{"compound": "Zn5S4Se", "space_group": "R3m", "system": "Cl_S center (site 2 of 4), 25% Cl-doped", "method": "r2SCAN", "remark": "doubtful", "net μ_spin per cell [μB]": 0.158, "maximum atom-resolved spin moment [μB]": 0.047}